Relaxed structures from a DFT study of CH2OH adsorbed on Rh(111) precovered with 1.9 (Cp) per nm²

They can include metastable forms and reference structures, such as a clean host or a free molecule. Learned potentials proposed many of the starting structures, and made any amorphous part.

A slab (C16H18ORh100), relaxed in rev-vdW-DF2 with the first 50 atoms held:
135
Lattice="13.4753 0 0 -6.7377 11.67 0 0 0 22.5" pbc="T T F"
Rh 0 1.556 6
Rh 2.695 1.556 6
Rh 5.39 1.556 6
Rh 8.085 1.556 6
Rh 10.78 1.556 6
Rh -1.347 3.89 6
Rh 1.348 3.89 6
Rh 4.043 3.89 6
Rh 6.738 3.89 6
Rh 9.433 3.89 6
Rh -2.695 6.224 6
Rh 0 6.224 6
Rh 2.695 6.224 6
Rh 5.39 6.224 6
Rh 8.085 6.224 6
Rh -4.043 8.558 6
Rh -1.347 8.558 6
Rh 1.348 8.558 6
Rh 4.043 8.558 6
Rh 6.738 8.558 6
Rh -5.39 10.892 6
Rh -2.695 10.892 6
Rh 0 10.892 6
Rh 2.695 10.892 6
Rh 5.39 10.892 6
Rh 1.348 0.778 8.2
Rh 4.043 0.778 8.2
Rh 6.738 0.778 8.2
Rh 9.433 0.778 8.2
Rh 12.128 0.778 8.2
Rh 0 3.112 8.2
Rh 2.695 3.112 8.2
Rh 5.39 3.112 8.2
Rh 8.085 3.112 8.2
Rh 10.78 3.112 8.2
Rh -1.347 5.446 8.2
Rh 1.348 5.446 8.2
Rh 4.043 5.446 8.2
Rh 6.738 5.446 8.2
Rh 9.433 5.446 8.2
Rh -2.695 7.78 8.2
Rh 0 7.78 8.2
Rh 2.695 7.78 8.2
Rh 5.39 7.78 8.2
Rh 8.085 7.78 8.2
Rh -4.043 10.114 8.2
Rh -1.347 10.114 8.2
Rh 1.348 10.114 8.2
Rh 4.043 10.114 8.2
Rh 6.738 10.114 8.2
Rh 12.123 2.322 10.347
Rh 2.686 0.006 10.382
Rh 8.089 0.003 10.375
Rh 1.351 2.348 10.37
Rh 4.049 2.343 10.379
Rh 6.748 2.329 10.358
Rh 9.428 2.334 10.378
Rh 0.014 4.661 10.374
Rh 2.699 4.666 10.372
Rh 5.385 4.66 10.38
Rh 8.096 4.667 10.365
Rh 10.78 4.661 10.361
Rh -4.042 7.005 10.371
Rh -1.356 6.993 10.385
Rh 1.354 7.006 10.366
Rh 4.036 7.002 10.362
Rh 6.73 7.01 10.375
Rh -5.391 9.337 10.369
Rh -2.703 9.335 10.36
Rh -0.005 9.348 10.379
Rh 5.402 9.328 10.374
Rh 2.696 9.351 10.374
Rh -6.722 11.663 10.374
Rh -1.34 11.66 10.376
Rh 4.036 11.66 10.383
Rh 2.691 1.546 12.507
Rh -0.009 1.566 12.515
Rh 5.384 1.568 12.504
Rh 10.808 1.579 12.511
Rh -1.337 3.867 12.506
Rh 6.744 3.883 12.517
Rh -0.023 6.238 12.512
Rh 5.396 6.235 12.508
Rh 8.06 6.205 12.494
Rh 1.343 8.535 12.507
Rh -1.358 8.557 12.521
Rh 4.039 8.551 12.512
Rh -2.681 10.901 12.509
Rh 5.378 10.906 12.507
Rh 8.085 1.58 12.599
Rh -2.701 6.221 12.564
Rh 2.692 6.245 12.607
Rh -4.037 8.557 12.58
Rh 1.331 3.894 12.714
Rh 4.061 3.892 12.7
Rh 9.439 3.923 12.671
Rh 6.722 8.55 12.701
Rh -5.385 10.908 12.706
Rh -0.014 10.889 12.707
Rh 2.711 10.895 12.697
C 8.096 1.02 14.639
C 2.715 5.67 14.642
C -4.508 8.805 14.629
C 6.917 0.13 14.702
C 9.277 0.131 14.695
C 1.974 3.413 14.741
C 3.452 3.412 14.734
C 9.671 4.428 14.651
C 1.535 4.781 14.711
C 3.895 4.779 14.698
C 7.603 8.241 14.693
C 6.649 9.316 14.738
C -4.674 10.272 14.698
C 0.62 10.432 14.735
C 2.098 10.433 14.731
C -6.075 10.589 14.741
H -2.013 5.268 14.766
O -2.941 5.593 14.803
H 5.95 0.47 15.078
H 10.247 0.472 15.063
H 1.391 2.585 15.148
H 4.036 2.583 15.136
H 8.702 4.719 15.082
H 0.577 5.126 15.1
H 4.865 5.118 15.066
H 7.407 7.233 15.064
H 5.642 9.233 15.148
H 0.039 9.603 15.143
H 2.681 9.604 15.136
H -3.884 10.931 15.064
H 8.094 1.965 15.195
H 10.11 3.574 15.193
H 2.718 6.615 15.198
H -3.687 8.31 15.159
H -6.492 11.509 15.154

A slab (C16H18ORh100), relaxed in rev-vdW-DF2 with the first 50 atoms held:
135
Lattice="13.4753 0 0 -6.7377 11.67 0 0 0 22.5" pbc="T T F"
Rh 0 1.556 6
Rh 2.695 1.556 6
Rh 5.39 1.556 6
Rh 8.085 1.556 6
Rh 10.78 1.556 6
Rh -1.347 3.89 6
Rh 1.348 3.89 6
Rh 4.043 3.89 6
Rh 6.738 3.89 6
Rh 9.433 3.89 6
Rh -2.695 6.224 6
Rh 0 6.224 6
Rh 2.695 6.224 6
Rh 5.39 6.224 6
Rh 8.085 6.224 6
Rh -4.043 8.558 6
Rh -1.347 8.558 6
Rh 1.348 8.558 6
Rh 4.043 8.558 6
Rh 6.738 8.558 6
Rh -5.39 10.892 6
Rh -2.695 10.892 6
Rh 0 10.892 6
Rh 2.695 10.892 6
Rh 5.39 10.892 6
Rh 1.348 0.778 8.2
Rh 4.043 0.778 8.2
Rh 6.738 0.778 8.2
Rh 9.433 0.778 8.2
Rh 12.128 0.778 8.2
Rh 0 3.112 8.2
Rh 2.695 3.112 8.2
Rh 5.39 3.112 8.2
Rh 8.085 3.112 8.2
Rh 10.78 3.112 8.2
Rh -1.347 5.446 8.2
Rh 1.348 5.446 8.2
Rh 4.043 5.446 8.2
Rh 6.738 5.446 8.2
Rh 9.433 5.446 8.2
Rh -2.695 7.78 8.2
Rh 0 7.78 8.2
Rh 2.695 7.78 8.2
Rh 5.39 7.78 8.2
Rh 8.085 7.78 8.2
Rh -4.043 10.114 8.2
Rh -1.347 10.114 8.2
Rh 1.348 10.114 8.2
Rh 4.043 10.114 8.2
Rh 6.738 10.114 8.2
Rh -1.332 7 10.347
Rh -2.691 9.339 10.347
Rh 2.697 0.012 10.364
Rh 8.086 0.004 10.377
Rh 10.767 0.002 10.366
Rh 13.466 0.012 10.377
Rh 1.345 2.336 10.373
Rh 4.037 2.337 10.373
Rh 6.748 2.329 10.367
Rh 9.422 2.333 10.389
Rh 12.13 2.324 10.374
Rh 0.016 4.659 10.373
Rh 2.683 4.672 10.391
Rh 5.385 4.677 10.378
Rh 8.086 4.659 10.354
Rh 10.777 4.654 10.371
Rh 1.366 7.007 10.363
Rh 4.045 7.001 10.376
Rh 6.735 6.987 10.399
Rh 9.428 6.994 10.355
Rh 2.708 9.341 10.39
Rh 5.376 9.331 10.374
Rh 8.075 9.338 10.36
Rh 0.012 9.351 10.379
Rh -1.332 11.667 10.366
Rh 5.367 1.561 12.502
Rh 10.784 1.582 12.509
Rh -1.367 3.912 12.506
Rh 4.06 3.877 12.5
Rh 6.729 3.891 12.498
Rh -0.005 6.236 12.515
Rh -2.661 6.251 12.498
Rh 1.316 8.545 12.499
Rh -4.037 8.566 12.522
Rh -1.365 8.552 12.522
Rh 6.763 8.583 12.508
Rh -5.392 10.86 12.511
Rh -2.708 10.871 12.511
Rh 5.375 10.903 12.518
Rh 2.701 1.535 12.597
Rh 2.682 6.23 12.607
Rh 8.1 6.223 12.553
Rh 2.699 10.911 12.602
Rh -0.019 1.534 12.695
Rh 8.081 1.585 12.695
Rh 1.34 3.891 12.706
Rh 9.433 3.946 12.663
Rh 5.401 6.216 12.695
Rh 4.043 8.575 12.695
Rh -0.023 10.879 12.693
C 2.186 1.773 14.635
C 9.182 4.465 14.643
C 3.209 6.499 14.642
C 2.173 11.207 14.638
C 6.578 0 14.719
C 8.711 1.002 14.695
C 0.819 1.211 14.692
C 7.301 1.287 14.718
C -0.131 2.289 14.733
C 2.022 3.239 14.698
C 0.621 3.56 14.738
C 4.577 5.935 14.699
H 9.407 6.442 14.703
C 5.53 7.01 14.725
C 3.379 7.964 14.697
C 4.781 8.28 14.727
C 0.816 10.615 14.693
O 8.649 5.812 14.778
H 0.619 0.201 15.056
H 9.48 1.672 15.082
H -1.143 2.208 15.133
H 6.854 2.2 15.114
H 8.433 3.813 15.112
H 2.808 3.885 15.086
H 0.203 4.482 15.148
H 4.793 4.933 15.077
H 6.546 6.921 15.11
H 2.596 8.613 15.084
H 5.203 9.204 15.125
H 0.618 9.61 15.072
H -1.17 11.566 15.116
H 2.997 1.289 15.19
H 10.152 4.4 15.165
H 2.394 6.041 15.214
H 2.993 10.764 15.215

A slab (C16H18ORh100), relaxed in rev-vdW-DF2 with the first 50 atoms held:
135
Lattice="13.4753 0 0 -6.7377 11.67 0 0 0 22.5" pbc="T T F"
Rh 0 1.556 6
Rh 2.695 1.556 6
Rh 5.39 1.556 6
Rh 8.085 1.556 6
Rh 10.78 1.556 6
Rh -1.347 3.89 6
Rh 1.348 3.89 6
Rh 4.043 3.89 6
Rh 6.738 3.89 6
Rh 9.433 3.89 6
Rh -2.695 6.224 6
Rh 0 6.224 6
Rh 2.695 6.224 6
Rh 5.39 6.224 6
Rh 8.085 6.224 6
Rh -4.043 8.558 6
Rh -1.347 8.558 6
Rh 1.348 8.558 6
Rh 4.043 8.558 6
Rh 6.738 8.558 6
Rh -5.39 10.892 6
Rh -2.695 10.892 6
Rh 0 10.892 6
Rh 2.695 10.892 6
Rh 5.39 10.892 6
Rh 1.348 0.778 8.2
Rh 4.043 0.778 8.2
Rh 6.738 0.778 8.2
Rh 9.433 0.778 8.2
Rh 12.128 0.778 8.2
Rh 0 3.112 8.2
Rh 2.695 3.112 8.2
Rh 5.39 3.112 8.2
Rh 8.085 3.112 8.2
Rh 10.78 3.112 8.2
Rh -1.347 5.446 8.2
Rh 1.348 5.446 8.2
Rh 4.043 5.446 8.2
Rh 6.738 5.446 8.2
Rh 9.433 5.446 8.2
Rh -2.695 7.78 8.2
Rh 0 7.78 8.2
Rh 2.695 7.78 8.2
Rh 5.39 7.78 8.2
Rh 8.085 7.78 8.2
Rh -4.043 10.114 8.2
Rh -1.347 10.114 8.2
Rh 1.348 10.114 8.2
Rh 4.043 10.114 8.2
Rh 6.738 10.114 8.2
Rh 5.395 0.008 10.36
Rh 8.092 0.007 10.379
Rh -1.347 2.342 10.352
Rh 1.349 2.341 10.367
Rh 4.052 2.333 10.356
Rh 6.742 2.334 10.372
Rh 9.422 2.328 10.376
Rh -2.7 4.679 10.383
Rh 0.009 4.673 10.383
Rh 2.693 4.663 10.37
Rh 5.404 4.671 10.378
Rh 8.074 4.662 10.374
Rh -4.031 6.991 10.372
Rh -1.347 7 10.373
Rh 1.339 6.997 10.362
Rh 4.04 7.003 10.374
Rh 6.742 7.013 10.375
Rh -2.683 9.328 10.371
Rh -0.011 9.338 10.381
Rh 2.699 9.328 10.365
Rh 5.392 9.334 10.373
Rh 8.079 9.324 10.379
Rh -4.047 11.665 10.358
Rh 4.055 11.662 10.368
Rh 6.726 11.664 10.375
Rh -0.004 1.571 12.519
Rh 2.696 1.55 12.514
Rh 10.797 1.559 12.513
Rh -1.348 3.857 12.513
Rh 4.028 3.899 12.498
Rh 9.447 3.898 12.51
Rh 2.688 6.225 12.523
Rh 5.39 6.209 12.514
Rh 8.082 6.226 12.513
Rh -4.053 8.569 12.503
Rh 1.37 8.572 12.509
Rh -5.363 10.914 12.507
Rh -2.698 10.907 12.517
Rh -0.001 10.882 12.51
Rh 2.689 10.903 12.504
Rh 5.373 1.549 12.604
Rh 0.013 6.229 12.587
Rh 4.028 8.549 12.614
Rh 8.096 1.545 12.694
Rh 1.36 3.878 12.679
Rh 6.732 3.903 12.714
Rh -2.703 6.212 12.698
Rh -1.347 8.581 12.695
Rh 6.747 8.55 12.699
Rh 5.393 10.911 12.701
C 5.876 1.823 14.643
C -0.466 6.541 14.635
C 4.526 8.841 14.647
C 7.232 1.236 14.695
C 8.204 2.295 14.731
C 6.067 3.287 14.714
C 7.474 3.58 14.739
C 1.558 3.772 14.748
C -1.812 5.937 14.697
C -2.799 6.983 14.73
C -0.674 8.001 14.695
C -2.085 8.277 14.727
C 5.886 8.261 14.703
C 6.852 9.325 14.732
C 4.71 10.307 14.705
C 6.115 10.606 14.733
H 3.101 4.963 14.783
H 2.069 2.809 14.944
H 7.415 0.224 15.06
H 9.215 2.197 15.131
H 5.298 3.953 15.11
H -1.98 4.923 15.066
H -3.804 6.874 15.142
H 6.072 7.253 15.077
H 0.093 8.682 15.069
H -2.528 9.191 15.124
H 7.861 9.237 15.136
H 3.934 10.977 15.078
H 6.545 11.526 15.133
H 5.054 1.351 15.192
H 0.556 3.769 15.204
H 7.908 4.492 15.151
H 0.384 6.095 15.162
H 3.706 8.367 15.199
O 2.27 4.862 15.305

A slab (C16H18ORh100), relaxed in rev-vdW-DF2 with the first 50 atoms held:
135
Lattice="13.4753 0 0 -6.7377 11.67 0 0 0 22.5" pbc="T T F"
Rh 0 1.556 6
Rh 2.695 1.556 6
Rh 5.39 1.556 6
Rh 8.085 1.556 6
Rh 10.78 1.556 6
Rh -1.347 3.89 6
Rh 1.348 3.89 6
Rh 4.043 3.89 6
Rh 6.738 3.89 6
Rh 9.433 3.89 6
Rh -2.695 6.224 6
Rh 0 6.224 6
Rh 2.695 6.224 6
Rh 5.39 6.224 6
Rh 8.085 6.224 6
Rh -4.043 8.558 6
Rh -1.347 8.558 6
Rh 1.348 8.558 6
Rh 4.043 8.558 6
Rh 6.738 8.558 6
Rh -5.39 10.892 6
Rh -2.695 10.892 6
Rh 0 10.892 6
Rh 2.695 10.892 6
Rh 5.39 10.892 6
Rh 1.348 0.778 8.2
Rh 4.043 0.778 8.2
Rh 6.738 0.778 8.2
Rh 9.433 0.778 8.2
Rh 12.128 0.778 8.2
Rh 0 3.112 8.2
Rh 2.695 3.112 8.2
Rh 5.39 3.112 8.2
Rh 8.085 3.112 8.2
Rh 10.78 3.112 8.2
Rh -1.347 5.446 8.2
Rh 1.348 5.446 8.2
Rh 4.043 5.446 8.2
Rh 6.738 5.446 8.2
Rh 9.433 5.446 8.2
Rh -2.695 7.78 8.2
Rh 0 7.78 8.2
Rh 2.695 7.78 8.2
Rh 5.39 7.78 8.2
Rh 8.085 7.78 8.2
Rh -4.043 10.114 8.2
Rh -1.347 10.114 8.2
Rh 1.348 10.114 8.2
Rh 4.043 10.114 8.2
Rh 6.738 10.114 8.2
Rh 5.396 0.007 10.36
Rh 8.092 0.006 10.379
Rh -1.347 2.341 10.353
Rh 1.35 2.341 10.368
Rh 4.054 2.333 10.354
Rh 6.743 2.334 10.373
Rh 9.423 2.328 10.377
Rh -2.695 4.673 10.371
Rh 0.011 4.677 10.392
Rh 2.693 4.662 10.37
Rh 5.406 4.672 10.375
Rh 8.075 4.662 10.375
Rh -4.036 6.995 10.362
Rh -1.343 7 10.374
Rh 1.335 6.994 10.371
Rh 4.039 7.002 10.373
Rh 6.741 7.014 10.375
Rh -2.681 9.328 10.373
Rh -0.009 9.336 10.378
Rh 2.697 9.327 10.368
Rh 5.392 9.334 10.372
Rh 8.078 9.325 10.377
Rh -4.047 11.666 10.358
Rh 4.056 11.662 10.368
Rh 6.727 11.663 10.375
Rh 2.7 1.545 12.513
Rh -0.003 1.567 12.52
Rh 10.799 1.561 12.514
Rh -1.34 3.858 12.514
Rh 4.037 3.9 12.492
Rh 9.458 3.903 12.511
Rh 2.697 6.222 12.518
Rh 5.392 6.209 12.513
Rh 8.091 6.233 12.516
Rh -4.053 8.569 12.505
Rh 1.369 8.566 12.508
Rh -5.363 10.913 12.506
Rh -2.697 10.904 12.518
Rh -0.001 10.883 12.507
Rh 2.688 10.901 12.504
Rh 5.377 1.55 12.604
Rh -2.715 6.221 12.599
Rh 4.028 8.549 12.613
Rh 8.1 1.545 12.693
Rh 1.375 3.866 12.685
Rh 6.738 3.905 12.712
Rh 0 6.215 12.688
Rh -1.355 8.584 12.696
Rh 6.747 8.551 12.701
Rh 5.392 10.91 12.701
C 5.881 1.826 14.642
C -2.258 6.557 14.635
C 4.524 8.842 14.645
C 7.237 1.239 14.694
C 8.21 2.298 14.729
C 6.072 3.29 14.713
C 7.479 3.582 14.737
C 1.701 3.655 14.733
C -0.911 5.956 14.693
C 0.075 7 14.732
C -2.051 8.02 14.694
C -0.639 8.291 14.73
C 5.884 8.263 14.704
C 6.849 9.327 14.733
C 4.707 10.308 14.704
C 6.113 10.608 14.733
H 2.306 2.731 14.848
H 3.142 4.959 14.777
H 7.422 0.228 15.061
H 9.22 2.201 15.129
H 5.305 3.955 15.111
H 7.914 4.496 15.145
H -0.746 4.946 15.065
H 1.077 6.864 15.139
H 6.072 7.255 15.078
H -2.814 8.706 15.065
H -0.195 9.203 15.132
H 7.858 9.238 15.138
H 3.931 10.978 15.077
H 6.542 11.527 15.133
H 5.059 1.353 15.193
H 0.734 3.523 15.241
H -3.086 6.098 15.187
H 3.706 8.37 15.202
O 2.341 4.771 15.322
